Computed values

AuSeTl in Cmcm, no. 63 by BEEF-vdW => formation energy -0.29 eV per atom
Ca2O4Si in P21/m, no. 11 by DFT-PBEsol => formation energy -3.10 eV per atom; vs experimental value: Ca2O4Si (phase not stated): formation enthalpy = -539 kcal/mol (298 K)
V3W5 in Im-3m, no. 229 by DFT-PBEsol => formation energy -0.08 eV per atom
CaPbSn2Te4 in Imma, no. 74, Imma order with 62% unlike pairs by mBEEF (remark: doubtful: it includes the strain energy of another functional's geometry) => formation energy -0.65 eV per atom
B3Zr2 in Cmcm, no. 63 by optB86b-vdW (remark: doubtful: it includes the strain energy of another functional's geometry) => formation energy -0.93 eV per atom
Al3Ga4N7 in R3m, no. 160 by DFT-PBEsol => formation energy -0.66 eV per atom
Fe3Pd in Immm by DFT-PBEsol => formation energy 0.08 eV per atom
CoCu3Sc4 in Pmm2, no. 25 by PET-OMat-S (machine-learned potential) => formation energy -0.26 eV per atom
Fe3MnPt in I4mm, no. 107 by DFT (r2SCAN) => formation energy -0.18 eV per atom
Br6CaTi in R-3, no. 148 by SevenNet-l3i5 (machine-learned potential) => formation energy -1.54 eV per atom
LaNaO6Zr2 in R3, no. 146 by hybrid DFT (HSE06) => formation energy -3.36 eV per atom
Zn2WO4 in C2/c by DFT (r2SCAN) => formation energy -1.76 eV per atom
YNi2Mg3 in P6/mmm by DFT (r2SCAN) => formation energy -0.09 eV per atom
Ag2HfO6W in Fm-3m, no. 225 by DFT (r2SCAN) => formation energy -2.12 eV per atom
Hf3Mo2Se9Te in P3m1, no. 156 by PET-MAD-S 1.6 (machine-learned potential) (remark: doubtful: it includes the strain energy of another functional's geometry) => formation energy -1.04 eV per atom
IrSn in P21/c, no. 14 by vdW-DF2 (remark: doubtful: it includes the strain energy of another functional's geometry) => formation energy 0.29 eV per atom